[EAM (force field)] WMo2 (No. 2), biaxial ε∥ = -1.5%, (010) plane: strain energy = 11.14 meV per atom, mean in-plane stress σ∥ (positive = tensile) = -7.675 GPa